DFT results

| crystal | space group | case | method | remark | result |
|---|---|---|---|---|---|
| Sn₃Ge₅Se₃Te₅ | Pm, No. 6 | antimony at the tin position (site 3 of 3), site fraction 1/6 | HSE06 | - | computed gap between the highest occupied and lowest unoccupied levels 0.000 eV |
| SnGe6Si9 | Pm | - | SOGGA | - | computed gap between the highest occupied and lowest unoccupied levels 0.000 eV |
| H₄Mn₂P₂SO₉ | P1, No. 1 | mid pair | HSE06 | not the ground state | computed gap between the highest occupied and lowest unoccupied levels 2.208 eV; total spin magnetic moment of the cell 16 μ_B; maximum spin magnetic moment on a single atom 3.488 μ_B |
| Al₆N₃P₂As | Pm, No. 6 | - | r2SCAN | - | computed gap between the highest occupied and lowest unoccupied levels 0.112 eV |
| Ti₃Ni₄Ge₂Si₂ | C2/m, No. 12 | palladium at the nickel position, site fraction 1/12 | PBEsol | - | computed gap between the highest occupied and lowest unoccupied levels 0.000 eV |
| Ag₈Zn₄Sn₄S₄Te₁₁I | P1, No. 1 | - | r²SCAN+D3(BJ) | - | computed gap between the highest occupied and lowest unoccupied levels 0.000 eV |
| In₃As₂Sb | Pmm2, No. 25 | selenium at the arsenic position (site 2 of 3), doped with 12.5% selenium | r²SCAN+SOC | - | computed gap between the highest occupied and lowest unoccupied levels 0.000 eV |
| ordered Sn₀.₄₃₇₅Ge₀.₃₇₅Si₀.₁₈₇₅ | Pm, No. 6 | indium at the tin position (site 1 of 7), site fraction 1/14 | PBEsol | - | computed gap between the highest occupied and lowest unoccupied levels 0.000 eV |
| MgZr₃O | Pm3̄m, No. 221 | neutral magnesium vacancy, 35 atoms/cell | HSE06 | - | computed gap between the highest occupied and lowest unoccupied levels 0.000 eV |
| ordered In₀.₂₅Al₀.₇₅As | P3m1, No. 156 | neutral arsenic vacancy (site 2 of 4), 32 atoms/cell | HSE06 | - | computed gap between the highest occupied and lowest unoccupied levels 0.000 eV |
| RbNaS | P4/nmm, No. 129 | platinum at the sodium position, site fraction 1/8 | DD-RSH-CAM | - | computed gap between the highest occupied and lowest unoccupied levels 2.927 eV; total spin magnetic moment of the cell 1 μ_B; maximum spin magnetic moment on a single atom 0.643 μ_B |
| Nb₂CSTe | P3m1, No. 156 | antimony at the tellurium position, site fraction 1/7 | rVV10 | - | computed gap between the highest occupied and lowest unoccupied levels 0.000 eV |
| CrVO4-type PVO₄ | Cmcm, No. 63 | neutral phosphorus vacancy, 36 atoms/cell | HSE06 | not the ground state | computed gap between the highest occupied and lowest unoccupied levels 0.515 eV; total spin magnetic moment of the cell 7 μ_B; maximum spin magnetic moment on a single atom 1.284 μ_B |
| In2Ga4As5Sb | C2 | P substituting for As (site 1 of 3), 1 in 10 | PBEsol | doubtful: it relaxed to a cell whose proportions differ from the given one's by over 8% | computed gap between the highest occupied and lowest unoccupied levels 0.018 eV |
| Cu₂InGaO₄ | Imm2, No. 44 | germanium at the indium position, site fraction 1/4 | HSE06 | - | computed gap between the highest occupied and lowest unoccupied levels 0.000 eV |
| PbVAsO₆ | P312, No. 149 | neutral oxygen vacancy, 27 atoms/cell | HSE06 | - | computed gap between the highest occupied and lowest unoccupied levels 1.984 eV; total spin magnetic moment of the cell 2 μ_B; maximum spin magnetic moment on a single atom 0.840 μ_B |